Calculated properties

r2SCAN ΔSCF on r2SCAN+rVV10 geometries predicts that a Si atom (in Cl2Si; bonded to 2 Cl, and to 2 O of the surface) of the adsorbed product of the step O-H* + O-SiCl3* → (O)2SiCl2* + HCl (earlier: SiCl4 binds at O-H and loses Cl as HCl) on a-InGaZnO4 (6.9 OH/nm²) (coverage 0.86 per nm²) (remark: not checked against measurements; one small patch, and a learned potential made the glass; the surface is metastable, as it has a lower form; the product may have lower forms) has a core-level Si 2p3/2 binding-energy shift (relative to Si bonded to 4 Cl in gaseous SiCl4) of -2.76 eV, an initial-state part of the Si 2p3/2 shift (relative to Si bonded to 4 Cl in gaseous SiCl4) of -1.97 eV and a final-state (screening) part of the Si 2p3/2 shift (relative to Si bonded to 4 Cl in gaseous SiCl4) of -0.79 eV.
DFT (PBEsol) gives (La, V):HfO2, antipolar orthorhombic Pbca, La/(all cations) = 3.12%, V/(all cations) = 3.12% (stress-free, one quasi-random Hf30LaVO64 cell) (remark: not checked against measurements) an energy relative to the polar Pca21 phase of -13.8 meV per formula unit.
LAK on r2SCAN geometries gives a Ga atom (bonded to 4 O at 1.82 to 1.90 Å) in amorphous GaZnO_x (Ga/Zn = 2/1) (defect-free, quenched sample 5) (remark: such values missed their lab check; a learned potential made the glass) a quadrupole coupling C_Q of ⁷¹Ga of 18.8 MHz.
a mean-field microkinetic model on RPBE//rev-vdW-DF2 (worse than guessing on published processes) gives CoH(PF3)4/SiH4/H2 thermal ALD of CoSi2 (dosed in that order) on Si-terminated CoSi2(111) (doses: 10 Pa for 2 s then 100 Pa for 10 s then 100 Pa for 10 s, with 5 s purges) (remark: this model missed its lab check; growth from the precursor alone may be false; no growth of CoSi2; that may be false, as this functional puts deposition too far uphill) a net Co growth per cycle (100 °C) of 0.00 atoms/nm², a net Si growth per cycle (100 °C) of 0.00 atoms/nm², a net Co growth per cycle (200 °C) of 0.00 atoms/nm², a net Si growth per cycle (200 °C) of 0.00 atoms/nm², a net Co growth per cycle (300 °C) of 0.00 atoms/nm² and a net Si growth per cycle (300 °C) of 0.00 atoms/nm².
ωB97X-D3(BJ) predicts that the vapor-phase ligand metathesis of TaH2Cl3 with AlH3 giving TaH3Cl2 and AlH2Cl has a Ta-H distance (new bond in the first product) of 1.73 Å, a Ta-H Mayer bond order (new bond in the first product) of 0.95, a Hirshfeld charge on the Ta in the first product of 0.52 e, a Al-Cl distance (new bond in the second product) of 2.10 Å, a Al-Cl Mayer bond order (new bond in the second product) of 1.18 and a Hirshfeld charge on the Al in the second product of 0.52 e.
HSE06 (partly with r2SCAN force constants) + T-matrix predicts that V_O in monoclinic zirconium oxide (P2_1/c) (threefold O site, neutral) (remark: not checked against measurements; the change in the bonds probably reaches beyond the atoms calculated; the host's anharmonic force constants fit less well than usual; a lower structure may have been missed; this charge state may not be the stable one) has a lowest resonant phonon-scattering frequency (sharp or broad, from the scattering phase shifts) of 7.1 THz.
HSE06 on r2SCAN geometries gives a Zn atom (with a share of the trapped electrons; neighbours O at 2.03, 2.03 and 2.10 Å; nearest metal Ga at 2.49 Å; 1.74 Å from the defect) at an O vacancy holding one H (charge -1; as H on metal; the missing O was bonded to 1 Ga and 2 Zn; nearest metals Ga at 1.6 Å, Zn at 1.7 Å, Zn at 2.3 Å, Zn at 3.1 Å and Zn at 3.2 Å) in amorphous multicomponent oxide with In, Ga and Zn cations in a mole ratio of 1:1:4 (remark: such values missed their lab check; a learned potential made the glass; metals trap two of the electrons, and in HSE06 such forms are almost never as stable as charge +1; the sign means little, as η is near 1) a quadrupole coupling C_Q of ⁶⁷Zn of -17.7 MHz and a field-gradient asymmetry η of 0.94.
r2SCAN+rVV10 predicts that the band of the O-H stretch of hydrogen-bonded OH bonded to Si (2 modes per cell) at the reacting site before the step O-H* + SiMe3(NMe2) → O-SiMe3* + HNMe2 on β-Si3N4(0001) with OH and NH coverages of 6.0 and 6.0 nm⁻² (1.5 nm² cell) (remark: such values missed their lab check in r2SCAN+rVV10; rough for a hydrogen-bonded group) has an anharmonic wavenumber (Morse estimate) of 3399 cm-1.
r2SCAN+rVV10 gives the band of the Si-H stretch of SiH bonded to three Si (one mode per cell) at the reacting site before the step H* + H* → H2(g) (at the two atoms of one dimer (Si-H and Si-H)) on otherwise clean Si0.75Ge0.25(001)-2×1 (2.4 nm² cell) a mean length of the stretching bonds of 1.491 Å and a Cartesian force constant between the bond's two atoms (along the bond) of 16.3 eV/Å².
r2SCAN with semicore states gives an amorphous multicomponent oxide with In, Ga and Zn cations in a mole ratio of 1:4:1 (defect-free) (remark: such values missed their lab check, which had only other elements; a learned potential made the glass) a mean size of the quadrupole coupling C_Q of ¹¹⁵In (mean over 8 quenched samples) of 217 MHz, a mean size of the quadrupole coupling C_Q of ¹¹⁵In (lowest of 8 quenched samples) of 185 MHz, a mean size of the quadrupole coupling C_Q of ¹¹⁵In (highest of 8 quenched samples) of 245 MHz and a scatter (1σ) of the mean size of the quadrupole coupling C_Q of ¹¹⁵In (over 8 quenched samples) of 21 MHz.
optB86b-vdW on r2SCAN geometries gives nickel diffusion by exchange with a vacancy in RhSi (rhodium monosilicide) (Pnma) (on Rh's site, paired with a vacancy of Rh, axes b < a < c) (remark: not checked against measurements) a solute-vacancy binding energy (positive if they attract) of 0.16 eV.
transition-state theory on PBEsol with r2SCAN+rVV10's prefactor predicts that a single Os adatom on Ir(111) (remark: the same calculation in r2SCAN+rVV10 missed its lab check on barriers; functionals disagree on its spin) has a rate per path of hopping in the easiest direction (25 °C) of 350 s⁻¹, a rate per path of hopping in the easiest direction (100 °C) of 33000 s⁻¹, a rate per path of hopping in the easiest direction (250 °C) of 5.8e+06 s⁻¹ and a rate per path of hopping in the easiest direction (400 °C) of 1e+08 s⁻¹.
r2SCAN meta-GGA gives C2/m β-Ga2O3 with 1.67% As substitution on the Ga sublattice (6.3×10²⁰ dopants/cm³) (periodic array of neutral dopants, site beside 6 O, at the undoped r2SCAN lattice, site symmetry m, no spin-orbit coupling) (remark: not checked against measurements; another form is close in energy, and other methods may prefer it) a computed mean energy of the impurity band in the gap (above the valence band edge) of 1.55 eV, a computed bottom of the impurity band in the gap (above the valence band edge) of 1.49 eV, a computed top of the impurity band in the gap (above the valence band edge) of 1.57 eV, a filling of the impurity band in the gap of 100 %, a share on As of the impurity band in the gap of 28 % and a share on As's neighbors of the impurity band in the gap of 57 %.
transition-state theory with Eckart tunneling on r2SCAN-D4//ωB97X-D3(BJ) gives Ti(CH3)Cl3 + N2H4 → Ti(NH2NH)(CH3)Cl2 + HCl (gas-phase protonolysis) (remark: the same calculation in ωB97M-V missed its lab check on rates) a log10 of the rate constant in cm³ molecule⁻¹ s⁻¹ (100 °C, high-pressure limit) of -13.8, a log10 of the rate constant in cm³ molecule⁻¹ s⁻¹ (200 °C, high-pressure limit) of -13.8, a log10 of the rate constant in cm³ molecule⁻¹ s⁻¹ (300 °C, high-pressure limit) of -13.9 and a log10 of the rate constant in cm³ molecule⁻¹ s⁻¹ (400 °C, high-pressure limit) of -13.9.
r2SCAN+rVV10 predicts that the band of the bend of OH bonded to two Hf (the higher in wavenumber of 2 such; one mode per cell) at the reacting site before the step O-HfCl3* + H2O → O-HfCl2(OH)* + HCl (earlier: HfCl4 binds at O-H and loses Cl as HCl) on hydroxylated monoclinic HfO2(-111), with 2.3 terminal OH and 2.3 bridging OH per nm² (1.3 nm² cell) (remark: not checked against measurements) has an infrared intensity (per cell, field normal to the surface) of 73 km/mol.
rev-vdW-DF2 predicts that the reaction CH3CH(CH3)NCHCHNC(CH3)CH3* → CH3C(CH3)NCHCH* + CH3CH(CH3)N* on Al-terminated Ni2Al3(10-11) (remark: this method missed its lab check) has an activation barrier from the adsorbed reactant of 1.16 eV.
DD-PBE0 on HSE06 geometries gives a lithium–calcium defect pair (Li_Ga–Ca_Ga) in β-gallia (charge -2, spin 1/2, on the Ga site with 4 O at a mean 1.84 Å and the Ga site with 6 O at a mean 2.00 Å, about C1 symmetry) a net spin on all the Ca atoms of 0.00 electrons, a net spin on all the Ga atoms of -0.01 electrons, a net spin on all the Li atoms of 0.00 electrons and a net spin on all the O atoms of 1.01 electrons.
LAK on r2SCAN geometries predicts that an O atom (bonded to 3 Ga at 1.87 to 1.93 Å) in amorphous multicomponent oxide with In, Ga and Zn cations in a mole ratio of 3:2:1 (defect-free, quenched sample 6) (remark: such values missed their lab check; a learned potential made the glass) has a quadrupole coupling C_Q of ¹⁷O of 5.27 MHz.
ωB97X-D3(BJ) predicts that the protonolysis reaction RhF6 + HN(CH3)2 → Rh(N(CH3)2)F5 + HF in the gas phase has a Rh-F distance (reacting bond in the first reactant) of 1.81 Å, a Rh-F Mayer bond order (reacting bond in the first reactant) of 0.90, a Hirshfeld charge on the Rh in the first reactant of 1.05 e, a H-N distance (reacting bond in the second reactant) of 1.01 Å and a H-N Mayer bond order (reacting bond in the second reactant) of 0.98.
r2SCAN+rVV10 gives the band of the O-H stretch of weakly hydrogen-bonded OH bonded to Si (the higher in wavenumber of 2 such; 2 modes per cell) at the reacting site before the step O-H* + SiMe2(NMe2)2 → O-SiMe(NMe2)2* + CH4 on α-cristobalite SiO2(101) with 4.9 single silanols per nm² (1.6 nm² cell) (remark: such values missed their lab check in r2SCAN+rVV10) a harmonic wavenumber (intensity-weighted mean) of 3773 cm-1 and a harmonic wavenumber with D in place of H of 2748 cm-1.
HSE06 hybrid DFT predicts that Au on Ti's site in tetragonal SrTiO3 (I4/mcm) (net spin 1 μB at charge 0 and 0 μB at charge -1) (remark: one charge is never the lowest (negative U); depends on the cell's size; may include a distortion of the host itself) has a transition level above valence band (0/-1) of 1.78 eV and a transition level below conduction band (0/-1) of 1.58 eV.
r2SCAN on PBEsol geometries predicts that Hf randomly substituted for Ti in TiSi2 (titanium disilicide) (Fddd) (24.8 per 100 lattice sites, or 74% of the Ti sites) has a density of states at the Fermi level of 0.31 states/(eV atom).
DD-RSH-CAM gives Cu on Zr's site in ZrSiO4 (I41/amd) a distance from the Cu atom to its nearest neighbour, O (charge +1) of 1.88 Å, a displacement of the Cu atom from the lattice site (charge +1) of 0.48 Å, a distance from the Cu atom to its nearest neighbour, O (charge -2) of 2.10 Å, a displacement of the Cu atom from the lattice site (charge -2) of 0.11 Å, a distance from the Cu atom to its nearest neighbour, O (charge -3) of 2.24 Å and a displacement of the Cu atom from the lattice site (charge -3) of 0.00 Å.
ωB97M-V with measured sublimation enthalpies and rev-vdW-DF2's formation energy of the solid gives the reaction Co(acac)3(g) + SiH4(g) → CoSi(s) + 9/2 C2H4(g) + 6 CO(g) + 7/2 H2(g) (acac: acetylacetonate) (remark: this method missed its lab check) a reaction enthalpy at 298 K of 6.30 eV.
harmonic transition-state theory on rev-vdW-DF2 predicts that the reaction Rh(cod)(Cp)* → Rh(cyclo[CCHCHCHCH])(cod)* + H* on Rh(111) precovered with 7.6 O per nm² (1.57 nm² cell, cod: 1,5-cyclooctadiene) (remark: this method missed its lab check on clean surfaces' barriers; the layer rearranges into a higher form than its reference, and a lower one may exist; the layer has a lower arrangement that the search missed; the search may have missed a lower arrangement of the layer; may be too fast, as any rise to the separated fragments isn't counted) has a log10 of the forward rate constant in s⁻¹ (200 °C) of 8.3, a log10 of the forward rate constant in s⁻¹ (300 °C) of 9.2 and a log10 of the forward rate constant in s⁻¹ (400 °C) of 9.8.
LAK on r2SCAN geometries gives an O atom (bonded to 1 Ga and 2 Zn; 2.55 Å from the defect) at an O vacancy holding one H (charge -1; as H on metal; the missing O was bonded to 3 Ga; nearest metals Ga at 1.5 Å, Ga at 1.9 Å, Ga at 2.0 Å, Zn at 2.5 Å and Zn at 3.4 Å) in amorphous GaZnO_x (Ga/Zn = 1/2) (remark: such values missed their lab check; a learned potential made the glass; it may ionize in a larger cell; metals trap two of the electrons, and in HSE06 such forms are almost never as stable as charge +1) a quadrupole coupling C_Q of ¹⁷O of 4.57 MHz.
RPBE predicts that BaTiO3 (barium titanium oxide) (P4mm) (tetragonal perovskite structure, in tension along [111], other stresses relaxed) (remark: the same calculation in r2SCAN missed its lab check; in r2SCAN the structure is unstable, or nearly so, even before it's strained; the structure may change to another form before the highest stress; earlier instabilities weren't tested) has an ideal tensile strength (first peak of the true stress) of 6.05 GPa.
r2SCAN meta-GGA gives a single H trapped at an O vacancy in amorphous Sn–Zn–O with an Sn:Zn cation ratio of 1:1 (mean over sites, Fermi level at the conduction band minimum, against ½O2 and ½H2) (remark: a learned potential made the glass; not checked against measurements) a formation energy (charge +1) of 2.96 eV.
optB88-vdW on rev-vdW-DF2 geometries gives an ordered monolayer of the phosphonic acid C8H19O3P (R-PO(OH)2 → RPO3H* + ½ H2, R = octyl) on clean Re(0001) single-crystal surface (4.36 molecules per nm², 2 per cell) (remark: not checked against measurements) a reaction energy per molecule (from the uncoated surface and the gas, negative if favourable) of -3.20 eV.
LAK on r2SCAN geometries predicts that an In atom (bonded to 6 O; 3.68 Å from the defect) at an O vacancy holding one H (charge -1; as H on metal; the missing O was bonded to 3 In; nearest metals In at 1.8 Å, In at 2.2 Å, In at 2.2 Å, In at 2.9 Å and In at 3.6 Å) in amorphous multicomponent oxide with In, Ga and Zn cations in a mole ratio of 10:1:1 (remark: such values missed their lab check, which had only other elements; a learned potential made the glass; it may ionize in a larger cell; metals trap two of the electrons, and in HSE06 such forms are almost never as stable as charge +1) has a quadrupole coupling C_Q of ¹¹⁵In of -224 MHz.
ωB97M-V/SMD//B3LYP-D4 gives Hf–N bond breaking by OH⁻(aq) in the Hf(OH)3-NHHf(OH)3 cluster model of an oxidized Hf nitride surface (3 further explicit waters, etchant at 1 mol/L, hydrolysis) (remark: this method missed its lab check; the metal has fewer neighbors than in many solids, so may react far more easily than its film; the metal may hold too few waters; ωB97M-V's barriers on metals are below measured ones; forms with a further bridge, which can be much lower, were left out) a Gibbs energy barrier at 25 °C (largest rise from the reactants or any minimum reached first) of 60.1 kJ/mol and a log10 of the Eyring rate per bond in s⁻¹ (25 °C, 1 mol/L of etchant) of 2.3.
r2SCAN on HSE06 geometries predicts that a nitrogen–gallium defect pair (N_O–Ga_In) in bixbyite indium sesquioxide (charge 0, spin 1/2, on the In site with 6 O at a mean 2.19 Å, about C1 symmetry, nucleus: In with 5 O at 2.15 to 2.23 Å and 1 N at 2.18 Å, 2.18 Å from the atom with the most spin) has a net spin on the atom (in its Voronoi cell) of -0.008 electrons.